SrNiO$_3$ (strontium nickelate) (P6$_3$22, #182)
functional: r2SCAN+U
density: 4.70 g/cc
energy above the convex hull of competing phases: 70 meV atom⁻¹

(11$\bar{2}$0) CuZnRhO$_3$ surface (R3m, #160)
functional: r²SCAN
E$_{surf}$: 1.42 J/m^2

(112) YNiP$_2$ surface (I$\bar{4}$m2, #119), non-spin-polarized
functional: r²SCAN
E$_{surf}$: 1.34 J/m^2

RbScO2 (P63/mmc)
functional: r2SCAN+rVV10
density: 4.67 g/cc
energy above the convex hull of competing phases: -48 meV atom⁻¹
cohesion energy: 5.69 eV/atom

CaBi$_2$O$_5$ (Pbca, #61)
functional: r²SCAN
volume per atom: 15.4 Å³ per atom

BaCoAl4 (Pmma)
functional: r²SCAN
volume per atom: 20.5 Å³ per atom

ZrGeSi (Cmcm)
functional: r²SCAN
ΔE$_f$: -0.63 eV/atom

Te (tellurium) (R$\bar{3}$m, #166)
functional: r2SCAN+rVV10
density: 6.66 g/cc
cohesion energy: 2.43 eV/atom
DOS(E$_F$): 0.539 per eV per atom
lab value: Te (P3121): cohesive energy = 196.7 kJ/mol (standard enthalpy of atomisation); Te (metallic, P3121): density = 6.25 g/cm³ (293 K)

RbNaCaLu$_4$O$_8$ (P2/c, #13)
functional: HSE
computed E$_g$ (direct): 5.44 eV

K$_2$ZnZrSeS$_3$ (Cm, #8)
functional: HSE
computed E$_g$ (direct): 1.79 eV
computed E$_g$^SOC: 1.77 eV

Bi$_2$CrV$_2$WO$_{14}$ (P$\bar{1}$, #2)
functional: r2SCAN+rVV10
modulus of elasticity in shear: 38 GPa
Young's modulus of elasticity: 97 GPa

Rb$_2$Ba$_3$Mo$_3$Re$_2$O$_{20}$ (I4$_1$/a, #88)
functional: r²SCAN
ΔE$_f$: -2.47 eV/atom

Ca$_7$NiGa$_{16}$Se$_{16}$S$_{16}$ (P2, #3)
functional: r2SCANh
density: 4.04 g/cc
energy above the convex hull of competing phases: 56 meV atom⁻¹

(102) Co$_2$GeSe surface (Pmc2$_1$, #26)
functional: r2SCAN+rVV10
E$_{surf}$: 1.23 J/m^2

SrZn11 (I41/amd)
functional: r2SCAN+rVV10
density: 7.13 g/cc
energy above the convex hull of competing phases: 14 meV atom⁻¹
cohesion energy: 1.91 eV/atom
DOS(E$_F$): 0.16 per eV per atom

Mo7Se8 (P-1)
functional: r²SCAN
B$_0$: 55 GPa

Sr2YGa2S6F (P-421m)
functional: an estimate of Ce³⁺'s light (r2SCAN+U ΔSCF and a learned potential's force constants)
remark: in a strongly distorted host
predicted Stokes shift ΔS of the Ce³⁺ activator: 0.29 eV
predicted full width at half maximum of each of the two Ce³⁺ emission sub-bands at 300 K: 216 meV

Hf2As4O13 (P21)
functional: HSE
computed energy band gap: 4.54 eV

Zr5ZnSb2 (I4/mcm)
functional: r2SCAN+rVV10
density: 7.50 g/cc
energy above the convex hull of competing phases: -3 meV atom⁻¹
cohesion energy: 5.34 eV/atom
DOS(E$_F$): 0.60 per eV per atom

ZnTiSiO$_5$ (Cc, #9)
functional: r²SCAN
modulus of elasticity in shear: 97 GPa
Young's modulus of elasticity: 254 GPa

Ir$_2$CuP$_2$Br (I4/mmm, #139)
functional: r²SCAN
volume per atom: 18.2 Å³ per atom

Pt$_2$Te (P6$_3$/mmc, #194)
functional: r²SCAN
computed energy band gap: 0.00 eV

BeSc$_2$GeS$_6$ (P2$_1$/c, #14)
functional: HSE
computed E$_g$ (direct): 2.60 eV
computed E$_g$^SOC: 2.59 eV

Bi$_{24}$O$_{37}$ (P1, #1)
functional: HSE
computed energy band gap: 2.31 eV

BaYCuSe$_3$ (Cmcm, #63), point defect $\mathrm{H_{i}}$
functional: r2SCAN, against HSE06's band edges
donor energy level below the bottom of the conduction band: 0.57 eV
acceptor ionization energy ΔE$_A$ from the valence band edge: 1.24 eV
distance of the deepest charge transition level from the closer band edge: 0.57 eV

CsSc$_8$Si$_2$Te$_8$ (P2/m, #10)
functional: r2SCAN+rVV10
total magnetic moment per atom: 0.00 μB per atom

(112) RhAuAl$_2$ surface (Cmme, #67)
functional: r²SCAN
E$_{surf}$: 1.59 J/m^2

Tl2Rh2O7 (Fd-3m)
functional: r²SCAN
total magnetic moment per atom: 0.18 μB per atom

(010) Na$_2$CrGe$_8$Te$_{11}$ surface (P1, #1)
functional: r²SCAN
E$_{surf}$: 0.23 J/m^2

BiCo$_3$C$_9$O$_9$ (P6$_3$mc, #186)
functional: r2SCAN+rVV10
total magnetic moment per atom: 0.00 μB per atom

InAlF$_4$ (P4/mbm, #127)
functional: HSE
computed energy band gap: 3.76 eV

TlSc2S3 (P-3m1), (0001) surface
functional: r2SCAN+rVV10
E$_{vac}$ − E$_F$: 2.62 eV